Simulation summary

Within r2SCAN+rVV10, the band of the up-and-down vibration of H bonded to three Ru (mixed with the in-plane vibration of H bonded to three Ru; 3 modes per cell) at the reacting site after the step SiH3* → SiH2* + H* (earlier: SiH4 dissociates at its bond to H) on bare Ru(0001) (1.0 nm² cell) (remark: other bonds also changed, which the equation doesn't show; the product may have lower forms) is found to have a participation of the named motion in the band of 76 %.